Simulation summary

When triclinic C6H12N2O4 in P-1, #2 is calculated with HSE06+D3, the calculated E_g is 4.79 eV.